DFT results

silver magnesium gallium telluride (AgMg2GaTe4) in I-42m, (102) surface; DFT (r2SCAN); surface energy: 0.35 J/m2